Simulation summary

We ran r²SCAN+rVV10//rev-vdW-DF2 on CH2N* → HCN* + H* on Ni(111) (remark: the same calculation in rev-vdW-DF2 missed its lab check) and found that its activation barrier from the adsorbed reactant is 0.87 eV. When cubic indium phosphide InP [F-43m, cubic] (in uniaxial strain normal to (100), lateral lattice held) is calculated with r2SCAN, the distance between the In-P neighbours that the load stretches most (at 15% tensile strain) is 2.691 Å, the distance between the In-P neighbours that the load stretches most (at 18% tensile strain) is 2.720 Å, the distance between the In-P neighbours that the load stretches most (at 21% tensile strain) is 2.748 Å, the distance between the In-P neighbours that the load stretches most (at 24% tensile strain) is 2.777 Å, the distance between the In-P neighbours that the load stretches most (at 27% tensile strain) is 2.807 Å and the distance between the In-P neighbours that the load stretches most (at 30% tensile strain) is 2.836 Å. We ran HSE06 on gallium on the hafnium site near the interface of a-HfO2 on a-InGaZn4O7 (0.7 Å into the amorphous HfO2 from interface 1, at a site bonded to 5 O) (remark: one site in one model; a metastable level; this method missed its lab check) and found that its transition level above valence band of amorphous InGaZn4O7 (0/-1) is 1.07 eV, its transition level below conduction band of amorphous InGaZn4O7 (0/-1) is 1.40 eV, its transition level above valence band of amorphous HfO2 (0/-1) is 0.80 eV and its transition level below conduction band of amorphous HfO2 (0/-1) is 4.76 eV. We ran transition-state theory on HSE06-D3(BJ)//r²SCAN+rVV10 on the reaction O-H* + MoO2Cl2 → O-MoO2Cl* + HCl at a full inhibitor layer of tris(dimethylamino)(methyl)silane (bound by SiMe(NMe2)3 + H* → SiC5H15N2* + C2H7N; 1.4 per nm²), less one molecule per cell, on OH-terminated amorphous SiO2 (4.1 OH nm⁻²) (1.45 nm² cell, gas at 10 Pa) (remark: not checked against measurements; one patch of a glass that a learned potential made; the slab has a lower form; with estimated vibrations) and found that its Arrhenius activation energy of the reaction from the adsorbed state (400 °C) is 0.77 eV, its log10 of the rate constant of the reaction from the adsorbed state in s⁻¹ (400 °C) is 7.5, its log10 of the reverse rate constant in s⁻¹ (400 °C) is 8.7, its Arrhenius activation energy of desorption of the gaseous product (400 °C) is 0.52 eV, its log10 of the rate constant of desorption of the gaseous product in s⁻¹ (400 °C) is 12.1 and its log10 of the reaction probability per collision (400 °C) is -3.6. We ran HSE06 on one F atom replacing one O atom in a-Ga2O3 (at an O site originally bonded to Ga at 1.79 Å, Ga at 1.86 Å, Ga at 1.98 Å, Fermi level at the conduction band minimum, against ½F2 and ½O2) (remark: a learned potential made the glass; not checked against measurements; one site in one model; the ion has left its site, so it's more like an interstitial near a neutral vacancy) and found that its formation energy (charge -1) is 0.57 eV. When tetraisopropoxohafnium adsorbed on clean C54-TiSi2(001) (1.57 nm² cell) is calculated with r²SCAN+rVV10 (remark: includes a rearrangement of the surface; the slab has a lower form), the shortest distance from the molecule's O to the surface's Ti is 2.00 Å, the shortest distance from the molecule's Hf to the surface's Si is 2.81 Å, the elongation of the molecule's most stretched Hf-O bond on adsorption is 13 % and the net Bader charge of the adsorbed molecule is -0.37 e. When a free-standing (011) slab of polar orthorhombic (Pca21) HfO2 with 8 cation layers (polar axis c, with 2 × (F⁻ added on the positive face and O replaced by F on the negative face) per 37 Å² cell) is calculated with HSE06 on r²SCAN+rVV10 geometries (remark: this method missed its lab check; it may have no barrier to the lower form; only metastable; the k-mesh can miss a band edge), the ionisation energy (from the bulk band edge, polarization's positive face) is 6.98 eV and the ionisation energy (from the bulk band edge, polarization's negative face) is 6.58 eV. We ran PBE0-D3(BJ)//ωB97X-D3(BJ) on gaseous nPrCHO (name: butanal) and found that its vertical ionization energy is 9.74 eV and its adiabatic ionization energy is 9.50 eV. We ran DD-PBE0 on r²SCAN+rVV10 geometries on Ga-doped anatase TiO2 (3 Ga substituting for Ti and 1 interstitial Ga per 12 formula units) (lowest arrangement found, stress-free, space group P1) (remark: not checked against measurements) and found that its calculated band gap is 4.00 eV. We ran B2GP-PLYP-D3(BJ)//ωB97X-D3(BJ) on gaseous GaMe2I (name: iododimethylgallium) and found that its vertical ionization energy is 9.08 eV. When the reaction Ru(PhEt)(Et-chd·H)* + H2 → Ru(Et-chd·H)(H2)* + PhEt (with further changes of bonds) on a-Al2O3 with 7.2 OH groups per nm² after chemisorption of Ru(PhEt)(Et-chd) at a surface O-H site to form O-Ru(PhEt)(Et-chd·H)* (1.11 nm² cell, gas at 10 Pa) is calculated with transition-state theory on rev-vdW-DF2//r²SCAN+rVV10 (remark: not checked against measurements; a higher saddle may lie on the way; a lower path may exist; one patch of a glass that a learned potential made; the slab has a lower form), the Arrhenius activation energy of the reaction from the adsorbed state (250 °C) is 0.40 eV, the log10 of the rate constant of the reaction from the adsorbed state in s⁻¹ (250 °C) is 7.8 and the log10 of the reaction probability per collision (250 °C) is -4.8. We ran ωB97X-D3(BJ) on the product complex of the gas-phase silylation Ti(N(CH3)2)4 + SiH4 → Ti(N(CH3)2)3(SiH3) + HN(CH3)2 (singlet) and found that its H-N distance (bond that the reaction forms) is 1.02 Å and its H-N Mayer bond order (bond that the reaction forms) is 0.94. When the decomposition of adsorbed Al(iPr-amd)(C2H5) to adsorbed Al(C2H5) and adsorbed N,N'-diisopropylacetamidinate on the CoAl(110) surface terminated by both aluminum and cobalt (iPr-amd: N,N'-diisopropylacetamidinate) is calculated with rev-vdW-DF2 (remark: this method missed its lab check), the activation barrier from the adsorbed reactant is 0.43 eV. When the reaction S(surface) + 2 H2O(g) → 2 O(surface) + H2S(g) + H2(g) on single layer of MoS2 in which 8.6 sulfur atoms per nm² have each been exchanged for 2 O (1.40 nm² cell) is calculated with rev-vdW-DF2//r²SCAN+rVV10 (remark: not checked against measurements; a rebuilt layer, which a real surface needn't reach), the mean reaction energy (from zero up to this coverage) is 2.41 eV and the mean reaction energy (from 5.7 per nm² up to this coverage) is 2.27 eV. When the gas-phase reaction [InMe2Br]2 → 2 InMe2Br is calculated with a collision-limit estimate on ωB97M-V//PBE0-D3(BJ) (remark: not checked against measurements), the log10 of an upper bound on the high-pressure rate constant in s⁻¹ (200 °C) is 5.3, the log10 of an upper bound on the high-pressure rate constant in s⁻¹ (300 °C) is 7.7 and the log10 of an upper bound on the high-pressure rate constant in s⁻¹ (400 °C) is 9.4. When the gas-phase reaction [Ca(Me-amd)2]2 → 2 Ca(Me-amd)2 (Me-amd: N,N'-dimethylacetamidinato) is calculated with ωB97M-V//PBE0-D3(BJ) (remark: not checked against measurements), the dissociation enthalpy at 298 K is 180.2 kJ/mol, the Gibbs energy of reaction at 298 K and 1 bar is 124 kJ/mol, the Gibbs energy of reaction at 500 K and 1 bar is 84 kJ/mol and the Gibbs energy of reaction at 700 K and 1 bar is 43 kJ/mol. When Heusler Ru2NbAl is calculated with LAK (remark: not checked against measurements; it has a gap in HSE06, so may be no metal), the product ρλ of resistivity and mean free path (constant mean free path) is 456 ×10⁻¹⁶ Ω m². We ran r²SCAN + a Boltzmann size-effect model on trigonal Ni-Ga compound Ni2Ga3 [P-3m1, trigonal] ((0001) top surface, current in that plane and perpendicular to [11-20], single crystal with fully diffuse surfaces) (remark: not checked against measurements; its bulk resistivity comes from a calculation that missed its lab check) and found that its thin-film resistivity at 295 K (5 nm thick) is 15.5 μΩ cm, its thin-film resistivity at 295 K (10 nm thick) is 10.9 μΩ cm and its thin-film resistivity at 295 K (20 nm thick) is 8.41 μΩ cm. We ran r²SCAN ΔSCF on r²SCAN+rVV10 geometries on a C atom (in C2H3O; bonded to 3 H and C) of reacted acetic acid (split into C2H3O (on Al and Ni) and OH (on Al and Ni)) on clean (110) surface of NiAl (coverage 1.08 per nm²) (remark: its lab check passed, but had no case like this; other products may be lower) and found that its core-level C 1s binding energy (from the Fermi level, calibrated to one measured line) is 284.84 eV. When LaYbO3 crystallizing in the ilmenite structure type (stress-free) is calculated with PBEsol (remark: not checked against measurements; the ilmenite-type cell's phonons weren't tested), the energy relative to the perovskite phase is 326.8 meV per formula unit. We ran r²SCAN on r²SCAN+rVV10 geometries on one He atom in amorphous Si28B24N54C8H10 cell representing SiBCN with 8 at.% H (at one cell's lowest site, centred 3 Å from the nearest atom of the undisturbed glass, closest contact He to H 3.01 Å) (remark: not checked against measurements; the glass is a bond-switching model) and found that its solution energy (from the free gas, negative if bound) is 0.00 eV. We ran DD-PBE0 on HSE06 geometries on a Pt_Si center in c-Si (charge +1, spin 1/2, about C3v symmetry, nucleus: Si with 4 Si at 2.36 Å, 9.81 Å from the atom with the most spin, mean of 3 alike) and found that its net spin on the atom (in its Voronoi cell) is 0.008 electrons. When Cl* on Rh(211) with 3.7 pre-adsorbed Cl* per nm² (1.07 nm² cell) is calculated with optB88-vdW//rev-vdW-DF2 (remark: the same calculation in rev-vdW-DF2 missed its lab check on clean surfaces), the adsorption energy (negative if bound) is -3.31 eV and the change in adsorption energy from the clean surface (positive if weaker) is 0.53 eV. When Na on Zn's site in zinc-blende ZnSe [F-43m] (with the pure elements as reservoirs) is calculated with r²SCAN with HSE06 band edges (remark: not checked against measurements), the formation energy with Fermi level in mid gap is 0.32 eV and the most stable charge with Fermi level in mid gap is -1 e. When the [TiCl5(H2O)]⁻ anion in water (octahedral, singlet) is calculated with ωB97M-V/SMD//B3LYP-D4 with 12 explicit outer waters, the total intrinsic atomic orbital charge on the outer waters is 0.05 e. When the gas-phase ion-pair formation e⁻ + Pt(MeCp) → Pt⁻ + MeCp⁺ + e⁻ is calculated with r²SCAN-D4//ωB97X-D3(BJ) (remark: not checked against measurements; a ground state's spin is unsure), the thermochemical threshold energy at 0 K is 8.67 eV. We ran ωB97M-V//ωB97X-D3(BJ) on the gas-phase dissociative electron attachment e⁻ + WOBr4 → WOBr3⁻ + Br (remark: not checked against measurements; unsure, as CCSD(T) disagrees) and found that its thermochemical threshold energy at 0 K is -0.84 eV. When a free-standing (100) slab of polar orthorhombic (Pca21) Hf0.5Zr0.5O2 with 2 cation layers (polar axis c, Hf and Zr in alternate planes, in-plane lattice relaxed, with areas as cut, bare, faces named by its polarization as cut) is calculated with r²SCAN+rVV10 (remark: not checked against measurements; the film left that phase as it relaxed, and what it became depends on the search), the effective coordination number in cation layer 1 (counted from the polarization's positive face) is 4.9 and the effective coordination number in cation layer 2 (counted from the polarization's positive face) is 4.9. When a wurtzite-type Al0.75Y0.25N(0001) capacitor with Nb-terminated NbN(111) electrodes at zero bias (8 cation planes thick, ordered alloy with zigzag chains of the rarer cation, rock-salt NbN strained to fit the film, abrupt single-domain model, planes counted from the interface that the polarization points away from) is calculated with r²SCAN+rVV10 (remark: not checked against measurements; the electrode is strained by up to 7.4%; an electrode reconstructed), the out-of-plane polar cation-anion offset in cation plane 1 is 0.56 Å, the out-of-plane polar cation-anion offset in cation plane 2 is 0.58 Å, the out-of-plane polar cation-anion offset in cation plane 3 is 0.57 Å, the out-of-plane polar cation-anion offset in cation plane 4 is 0.57 Å, the out-of-plane polar cation-anion offset in cation plane 5 is 0.57 Å and the out-of-plane polar cation-anion offset in cation plane 6 is 0.58 Å. We ran B2GP-PLYP-D3(BJ)//ωB97X-D3(BJ) on the gas-phase dissociative electron attachment e⁻ + SnMeF3 → SnF3 + CH3⁻ (remark: not checked against measurements) and found that its thermochemical threshold energy at 0 K is 3.07 eV. We ran PBEsol with a finer k-mesh on r²SCAN+rVV10 geometries on the short-circuited Mo(110)/Pca2_1-Hf0.5Zr0.5O2(001)/Mo(110) heterostructure (8 cation planes thick, ordered alloy, bcc Mo strained to fit the film, abrupt single-domain model, polarization counted from cubic fluorite, with 1 O removed for each outermost cation at its top interface) (remark: not checked against measurements) and found that its energy difference between the polarities (polarized up minus down) is 0.25 J/m². We ran rev-vdW-DF2 on the elementary step CH3CHC* → CH2CHC* + H* on the Ni-terminated (100) surface of δ-Ni2Si (axes b < a < c) and found that its C-H distance in the transition state (breaking bond) is 1.74 Å, its magnitude of the transition state's imaginary frequency (rigid slab) is 721 cm-1, its net Bader charge on the adsorbate in the transition state is -1.03 e and its zero-point correction to the forward barrier is -0.13 eV.